Within DFT (r2SCAN), N on O's site next to a vacancy of O in monoclinic HfO2 [P21/c] (charge -1, on the O site with 4 Hf at 2.14 to 2.25 Å, atom: O with 3 Hf at 2.02 to 2.15 Å and 1 N at 2.56 Å, 2.6 Å from the defect) is found to have a ground-state Bader charge of O of -1.29 e and a change in O Bader charge relative to the perfect crystal of 0.00 e.
A surface O atom (bonded to H and 2 Al, and to Hf of the adsorbate; donating 2 H bonds to O; level with the adsorbate-free surface's top heavy atom) beside the adsorbed product of the step O-H* + HfBr4 → O-HfBr3* + HBr on hydroxylated α-Al2O3(0001), with 15.3 bridging OH per nm² (coverage 0.73 per nm²) was studied in r2SCAN on r2SCAN+rVV10 geometries (remark: the product may have lower forms), where its ground-state Bader charge of O equals -1.50 e and its Bader charge on O in the core-hole state, including the charge of the hole equals -0.95 e.
A surface O atom (bonded to Si, and to Hf of the adsorbate; 0.3 Å below the adsorbate-free surface's top heavy atom) beside the adsorbed product of the step O-Hf(NEtMe)3* + MeNH2 → O-Hf(NHMe)(NEtMe)2* + HNEtMe (earlier: Hf(NEtMe)4 binds at O-H and loses NEtMe as HNEtMe) on α-cristobalite SiO2(101) with 4.9 single silanols per nm² (coverage 0.61 per nm²) was studied in r2SCAN on r2SCAN+rVV10 geometries (remark: the product may have lower forms), where its ground-state Bader charge of O equals -1.49 e and its Bader charge on O in the core-hole state, including the charge of the hole equals -0.84 e.
Within DFT (r2SCAN), Mg_Zn-Li_Zn in monoclinic indium gallium zinc oxide (InGaZnO4) [#10] (Ga and Zn ordered in rows, charge -1) is found to have a Bader atomic charge at a single O site (distance to defect centre: 1.4 Å) of -1.37 e, a Bader atomic charge at a single O site (distance to defect centre: 1.6 Å) of -1.38 e, an O Bader charge (mean of 2 atoms, 2.7 Å from defect centre) of -1.33 e, an O Bader charge (mean of 2 atoms, 2.8 Å from defect centre) of -1.38 e, a Ga Bader charge (mean of 4 atoms, 2.8 Å from defect centre) of 1.92 e and a Bader atomic charge at a single O site (distance to defect centre: 3.3 Å) of -1.29 e.
The point defect S_O in bixbyite indium sesquioxide (charge +2) was studied in DFT (r2SCAN), where its O Bader charge (mean of 2 atoms, 3.3 Å from defect centre) equals -1.27 e, its Bader atomic charge at a single In site (distance to defect centre: 3.4 Å) equals 1.94 e, its O Bader charge (mean of 2 atoms, 3.4 Å from defect centre) equals -1.27 e, its Bader atomic charge at a single In site (distance to defect centre: 3.5 Å) equals 1.93 e, its Bader atomic charge at a single O site (distance to defect centre: 3.5 Å) equals -1.27 e and its Bader atomic charge at a single O site (distance to defect centre: 3.9 Å) equals -1.26 e.
Within r2SCAN on r2SCAN+rVV10 geometries, an O atom (in C2H5O; bonded to C, and to Zn of the surface; accepting 2 H bonds from O) of reacted EtOH (split into C2H5O (on Zn) and H (on O)) on hydroxylated wurtzite ZnO(0001) with a bridging OH density of 5.6 × 10¹⁴ cm⁻² (coverage 0.92 per nm²) (remark: the slab has an unscreened polarization field; other products may be lower) is found to have a ground-state Bader charge of O of -1.23 e, a Bader charge on O in the core-hole state, including the charge of the hole of -0.73 e and a ΔN_Bader of the adsorbate (core-hole state minus ground state, overestimates charge transfer) of 0.27.